Crystal & Symmetry & Method & Other spins edge below the valence band top [eV] & Other spins edge above the conduction band bottom [eV] \\
\hline
AgCrF4 & P21/c & r2SCAN+U & 0.24 & 0.65 \\
Ni3Ti3Te2O16 & Cm & r2SCAN+U & 0.54 & 1.64 \\
KAmSiSe4 & P21 & r2SCAN+rVV10 & 0.39 & 2.46 \\
MnH2I2 & C2/m & r2SCAN+U+rVV10 & 0.52 & 0.32 \\
RbTiSnCl6 & C2 & r2SCAN+U+rVV10 & 0.59 & 0.65 \\
TiNbI6 & C2/m & r2SCAN+U+rVV10 & 1.08 & 0.29 \\
Rb2InNpCl6 & P21/c & r2SCAN+U & 0.89 & 0.48 \\
AgMnPuO6 & P-31c & r2SCAN+U & 0.45 & 0.55 \\
Mn3CrO8 & R-3m & r2SCAN+U+rVV10 & 0.52 & 1.51 \\
Cs2AmO2F4 & C2/m & r²SCAN & 0.58 & 0.91 \\
Am(NO3)(SO4)·3H2O & P21/m & r2SCAN+rVV10 & 1.87 & 1.27 \\
C32H28Br2CuN4 & P-1 & r2SCAN+rVV10 & 0.29 & 1.77 \\
NdCoB5O10 & P21/c & r2SCAN+U & 0.21 & 1.92 \\
KCuScF6 & C2 & r2SCAN+U & 0.58 & 2.91 \\
Cs2NaAmBr6 & Fm-3m & r2SCAN+rVV10 & 0.99 & 2.65 \\
KTlWF6 & P-31c & r2SCAN+U & 2.40 & 0.58 \\
Sr3PuO6 & R-3 & r2SCAN+U & 0.96 & 0.70 \\
MgVF6 & C2 & r2SCAN+U & 2.62 & 0.75 \\
C12H12GdNaO12 & C2221 & r2SCAN+rVV10 & 0.00 & 0.00 \\
Ba2CrNpO6 & Fm-3m & r2SCAN+U & 0.55 & 0.72 \\
CrOF & Cmcm & r2SCAN+U+rVV10 & 2.07 & 0.92 \\
BaNpS3 & Pnma & r2SCAN+rVV10 & 0.83 & 0.96 \\
AgCuScF6 & C2/c & r2SCAN+U & 0.02 & 1.79 \\
GaNpSn2Br8 & P2/m & r2SCAN+U & 0.23 & 0.06 \\
Li2VF5·H2O & P-1 & r2SCAN+U & 3.23 & 1.25 \\
Cs2PuO2F4 & C2/m & r2SCAN+U & 0.49 & 0.38 \\
PbGa2UCl8 & P2/m & r2SCAN+rVV10 & 0.40 & 0.80 \\
CuZnMo2O8 & P1 & r2SCAN+U & 0.21 & 1.62 \\
Rb3GdP2S8 & P21 & r2SCAN+rVV10 & 0.03 & 0.17 \\
europium(II) orthosilicate & Pnma & r²SCAN & 4.76 & 0.62 \\
BaV8O16 & P-1 & r2SCAN+U & 2.16 & 0.87 \\
Rb3UF8 & I4/mmm & r2SCAN+U & 2.10 & 0.71 \\